DFT results

When MoTiSe3Te in Cm (constrained to the HfTiSe3Te lattice) is calculated with rev-vdW-DF2, the mean density of states in a window of roughly ±0.2 eV centred on EF is 0.858 states/eV per atom. When Rb3TaTe4 in I-43m (+1.2% biaxial strain in the (001) plane) is calculated with HSE06 hybrid DFT, the calculated density is 4.349 g/cm³, the average nearest-neighbor distance is 3.010 Å, the shortest Te–neighbor distance in the first coordination shell is 2.617 Å, the maximum first-shell Te–neighbour separation r_max is 2.617 Å and the out-of-plane strain normal to (001) is -0.392 %. When Ti2Cr2N3 in I4/mmm (under +2.25% shear between [110] and [001]) is calculated with DFT (PBEsol), the calculated bandgap energy is 0.0 eV. When MgSc2Rh in P4/mmm (on the lattice of MgSc2Co) is calculated with DFT-LDA, the mean density of states in a window of roughly ±0.2 eV centred on EF is 0.676 states/eV per atom. When MgCd3S3Se in Fmmm is calculated with HSE06 hybrid DFT, the calculated bandgap energy is 1.0 eV. We ran HSE06 hybrid DFT on Al3MoRu2 in P4/mmm (constrained to the Ti3MoRu2 lattice) and found that its mean density of states in a window of roughly ±0.2 eV centred on EF is 0.278 states/eV per atom. When C34H22S4 in C2/m (at 0.5 GPa) is calculated with r²SCAN+D3(BJ), the calculated Eg^dir is 0.938 eV. When ZrSnSe2Te2 in P2/m (on the lattice of TiSnSe2Te2) is calculated with HSE06+D3(BJ), the calculated bandgap energy is 0.0 eV. When TiV2NbO8 in C222 is calculated with SevenNet-l3i5 (machine-learned potential), the wavenumber of the lowest-lying optical phonon at the Brillouin zone centre (negative if imaginary) is -678.9 1/cm. When Ga2IBr in C2/m is calculated with vdW-DF-C09, the calculated bandgap energy is 0.4 eV. We ran MACE-MPA-0 (machine-learned potential) on AuCuSe in Cmcm and found that its bulk modulus is 47 GPa. When CdHg4S3Te2 in Imm2 is calculated with WC (remark: without LO-TO splitting), the top zone-centre optical mode is 281 1/cm. We ran rev-vdW-DF2 on NbSeTe in P1 and found that its formation energy per atom is -0.6 eV/atom. When MnFe2Ni in P4/mmm (+0.8% biaxial strain in the (001) plane) is calculated with r2SCAN meta-GGA, the mean density of states in a window of roughly ±0.2 eV centred on EF is 0.646 states/eV per atom, the Fermi velocity averaged over the Fermi surface is 3.451 10⁵ m/s, the electron spin polarization in an energy window around EF is -54.40 % and the largest local magnetic moment (spin contribution) is 3.494 μ_B. When InGa2Al3As6 in R3 is calculated with r2SCAN meta-GGA, the G_Hill is 41.78 GPa, the Hill-averaged Young's modulus is 105.0 GPa, the elastic modulus C11 is 133.5 GPa, the elastic modulus C12 is 48.40 GPa and the elastic modulus C13 is 32.30 GPa. We ran PET-OMat-S (machine-learned potential) on Ca4PtAg in C2/c (+2.4% equibiaxial strain in (001)) and found that its average volume per atom is 32 Å³ per atom.